Computed values

We ran GGA-PBEsol on L12 AlCo₃ (+1.5% (001) biaxial strain) and found that its total magnetic moment per atom is 0.94 Bohr magnetons per atom.
When LaIrFeB2 (I-4m2) is calculated with r²SCAN+rVV10, the density of states within about 0.2 eV of the Fermi energy is 0.377 states/eV per atom.
When BeZnSi2P4 (Ama2) is calculated with PET-MAD-S 1.6 (machine-learned potential), the S-wave velocity of the polycrystalline material is 4.411 km s⁻¹ and the Debye temperature from elastic constants is 555.6 K.
When Sc4AgNi2Mg (R-3m) is calculated with HSE, the ΔHf is -0.24 eV per atom.